Calculated properties

GePt2Sn in Amm2 | PET-OMat-S (machine-learned potential) | energy relative to the Pmmn order 25.10 meV/atom
MnNi5RhTa in Pmmm, +1.6% uniaxial strain along [010], other dimensions held | MS1 | density of states within about 0.2 eV of the Fermi level 0.580 states/eV per atom | spin polarisation near the Fermi level -37.80 % | largest spin moment on one atom 3.845 μB | energy relative to the unstrained cell 3.201 meV/atom | uniaxial stress, positive in tension 5.096 GPa
RbPtO6I in P312 | hybrid DFT (HSE06) | calculated smallest direct gap 3.672 eV
P2PbSi in P3m1, -4.5% biaxial strain in the (0001) plane, other dimensions held | DFT-LDA | calculated band gap 0.00 eV
CrIrTiZn in F-43m, spins tetrahedral | AM05 | magnetic moment 0.00 μB/atom
Ag2O4PbSi in I-4, at 8 GPa | DFT (r2SCAN) | calculated smallest direct gap 1.857 eV
Cd3PbS4 in Cc | PBE0 | calculated band gap 2.54 eV
Ni3In in P63/mmc | MS-B86bl | density of states within about 0.2 eV of the Fermi level 0.788 states/eV per atom | spin polarisation near the Fermi level -56.90 % | largest spin moment on one atom 0.310 μB
Bi2SbSe4 in Imma, on the lattice of Bi2SbTe4 | MS-PBEl | density of states within about 0.4 eV of the Fermi level 0.421 states/eV per atom
wurtz-kesterite Ag2S4SiZn, at 6 GPa | HLE17 | calculated band gap 3.11 eV [measured: Ag2S4SiZn (Pc) at ambient pressure: optical gap = 3.28 eV]
AgTe2Zn in I-42d, +3% uniaxial strain along [110], other dimensions held | DFT (PBEsol) | calculated band gap 0.00 eV
AlAsInP in Cm | HSE06@PBE | calculated band gap 1.77 eV
AgInSTe in I212121, -1% uniaxial strain along [100] | DFT (r2SCAN) | volume 28.9 Å³/atom
Au2CdGeS4 in Pmn21 | DFT (PBEsol) | median energy of the optical transitions 4.311 eV
Tl2Cu2ZrSe4 in C2/m, -0.5% biaxial strain in the (001) plane | DFT (r2SCAN) | volume 23.5 Å³/atom
rhombohedral perovskite KNbO3, +2% biaxial strain in the (10-10) plane, other dimensions held | DFT (PBEsol) | lowest optical phonon at the zone centre (negative if imaginary) 161.9 cm⁻¹ | mean electronic relative permittivity 5.194 | long-wavelength refractive index (mean over directions) 2.279 [measured: unstrained KNbO3 (Amm2): electronic permittivity = 4.69, refractive index = 2.3]
O2SnZn in P4mm | r2SCAN+rVV10 | density of states within about 0.4 eV of the Fermi level 0.147 states/eV per atom
Zr3Au2 in I4/mmm | MS-B86bl | formation energy -0.47 eV/atom
SiS2 in P63/mmc | rVV10 | density of states within about 0.2 eV of the Fermi level 0.158 states/eV per atom | energy relative to the P6322 structure 274.0 meV/atom
Fe2Ge2Mg2N in C2/m | DFT (PBEsol) | mean distance from the Mg site to its 2 nearest neighbours 2.406 Å
Mg3SSe2 in Immm | DFT (PBEsol) | volume 19.3 Å³/atom
Br6K2V in Fm-3m, spins ferromagnetic | DFT (r2SCAN) | calculated band gap 0.00 eV
LaNiAs in P63/mmc, on the lattice of LaNiSb | PBEsol+DMFT | calculated band gap 0.00 eV
CNNbW in P3m1, at 6 GPa | DFT-LDA | calculated band gap 0.00 eV